Calculated properties

1. nitrogen-substituted HfO2 in the antipolar orthorhombic Pbca structure (9.38% of anion sites substituted, compensating vacancies on 4.69% of oxygen sites), no external stress, supercell composition Hf32O55N6: r²SCAN+rVV10 average Bader charge of Hf 2.69 e, average Bader charge of O -1.37 e, average Bader charge of N -1.80 e
2. antipolar Pbca phase of Hf0.5Zr0.5O2 with In and Ta substituted on 6.25% and 6.25% of the cation sites, respectively, fully relaxed, single Hf14Zr14In2Ta2O64 SQS: r²SCAN+rVV10 effective coordination number of indium 6.8, average bond length l_av of In 2.204 Å, effective coordination number of hafnium 6.8, average bond length l_av of Hf 2.134 Å, effective coordination number of zirconium 6.8, average bond length l_av of Zr 2.146 Å
3. gaseous CoF2(OH)⁻, quartet, anion of: difluoro(hydroxo)cobalt: ωB97X-D3(BJ) ZPE 0.416 eV, harmonic wavenumber of the lowest-frequency vibration 116 cm^-1, largest harmonic wavenumber 3915 cm^-1
4. antiparallel bilayer of PtSe2 with its upper layer shifted 5/12 of the cell's long diagonal from AbC CbA stacking, under a vertical pressure of 4 GPa, sites lettered from the bottom, anions in capitals, AbC AcB is at 1/3: r²SCAN+rVV10 (remark: not checked against measurements) energy (enthalpy) with respect to AbC AcB stacking 33.90 meV per unit cell, interlayer separation measured between the facing planes of atoms 2.639 Å, Δφ (electrostatic potential in vacuum, above minus below) 89.3 mV
5. the reaction NH2* + O* → NH* + OH* on Ni/Si-terminated NiSi(010) (axes b < a < c): harmonic transition-state theory on optB88-vdW//rev-vdW-DF2 (remark: the same calculation in rev-vdW-DF2 missed its lab check on barriers) log₁₀(k_1/s⁻¹), forward step, per site with θ = 1 for each adsorbed reactant, T = 200 °C 3.1, log₁₀(k_1/s⁻¹), forward step, per site with θ = 1 for each adsorbed reactant, T = 300 °C 4.8, log₁₀(k_1/s⁻¹), forward step, per site with θ = 1 for each adsorbed reactant, T = 400 °C 6.0, log10 of the reverse rate constant in s⁻¹ at 300 °C, per site at unit coverages 5.9
6. freestanding (101)-oriented tetragonal ZrO2 (P42/nmc) thin film with a thickness of 6 cation layers, indexed on a 3.6 × 3.6 × 5.2 Å cell, bare, doped with 1 Ti for Zr per 45 Å² cell, dopants in the second cation layer: r²SCAN+rVV10 (remark: not checked against measurements; the k-mesh can miss a band edge) ionisation energy I for the face near the dopant sites 7.12 eV, ionization energy (IE) on the side opposite the dopants 7.12 eV, E_EA at the dopant-side face 3.62 eV, χ (surface far from the dopants) 3.62 eV, calculated E_g (counting any surface states) 3.50 eV
7. B3 AlSb, Co-for-Al substitution: DD-RSH-CAM (remark: spin-orbit coupling matters here, and is left out; may be too deep; less sure for a partly filled d or f shell; this method missed its lab check) (0/-1) acceptor level above the valence band 0.23 eV, (0/-1) acceptor level below the conduction band 1.56 eV
8. rhombohedral Ga7Cs (space group No. 166), r2SCAN-relaxed structure: r²SCAN + SOC specific Sharvin conductance, (0001) plane 0.0571 ×10¹⁵ S/m², specific Sharvin conductance, (10-10) plane 0.184 ×10¹⁵ S/m², specific Sharvin conductance, (11-20) plane 0.185 ×10¹⁵ S/m², specific Sharvin conductance, (10-11) plane 0.181 ×10¹⁵ S/m²
9. reaction MoCp2* → Mo(cyclo[CCHCHCHCH])(Cp)* + H* on Si-terminated Mo3Si(110): RPBE//rev-vdW-DF2 (remark: this method puts whole depositions too far uphill) energy change of the surface reaction, each species adsorbed on its own -0.83 eV
10. cubic ordered In0.75Al0.25As (space group No. 215), Si-for-As substitution, alloy with an ordered atomic arrangement: DFT-HSE06 shortest Si–Al separation, defect charge 0 2.45 Å, off-center distance of the Si dopant, charge state 0 0.08 Å
11. antipolar Pbca phase of Hf0.5Zr0.5O2 with 12.5% Sn substitution on the cation sublattice, fully relaxed, single Hf14Zr14Sn4O64 SQS: HSE06 on r²SCAN+rVV10 geometries (remark: not checked against measurements) relative energy with respect to the ferroelectric Pca2_1 phase -3.2 meV per formula unit
12. Si(GeH3)2(OH)-SiH3 + H2O2 reaction in water (Si-Si bond oxidation, SiGe cluster model), reactants plus 3 explicit H2O, etchant conc. 1 M, multistep oxidative route: r²SCAN-D4/SMD//B3LYP-D4 (remark: this method missed its lab check; in ωB97M-V/SMD it lies below a neighboring minimum, so is no barrier from that side) Gibbs free energy of the first transition state (Si-O bond formation and H transfer) relative to the separated reactants at 25 °C 57.3 kJ/mol
13. α-Al2O3, Si in an interstitial position, at the energy minimum of the migration path: DFT-r2SCAN (remark: depends on the cell's size; a rival form or path lies close; an unsure charge correction; not checked against measurements) Ω_rel for q = +4 with E_F at the valence-band maximum 15.9 Å^3, ΔV_rel (q = +4, E_F = E_C) 47.7 Å^3
14. gas-phase dissociative ionization e⁻ + c-C4H2F4 → C4HF4 (SMILES FC1(F)[C]=CC1(F)F) + H⁺ + 2 e⁻, parent molecule: 3,3,4,4-tetrafluorocyclobutene: r²SCAN-D4//ωB97X-D3(BJ) thermochemical threshold at 0 K 18.36 eV
15. amorphous mixed oxide of indium, gallium and zinc in the atomic proportions 2:3:1, O atom (bonded to 1 In and 2 Ga; 2.71 Å from the defect) at an O vacancy holding one H (charge +1; as H on metal; the missing O was bonded to 2 In and 1 Ga; nearest metals Ga at 1.7 Å, In at 2.1 Å, In at 3.3 Å, In at 3.5 Å and Ga at 3.6 Å): DFT-r2SCAN (remark: not checked against measurements; a learned potential made the glass; without the cell's charged background, about 0.2 eV higher per unit of positive charge; with the core hole its sign may differ) initial-state oxygen 1s core-electron binding energy minus its mean value in the film without defects 0.25 eV, initial-state ΔBE(O 1s) vs. the same atom without the defect 0.09 eV
16. low-density amorphous InGaZnO4 (5.24 g/cm³), In atom (bonded to 6 O at 2.12 to 2.29 Å), no defects, quench #7: DFT-r2SCAN (remark: such values missed their lab check, which had only other elements; a learned potential made the glass) ¹¹⁵In quadrupolar coupling constant C_Q 181 MHz, EFG asymmetry parameter η 0.86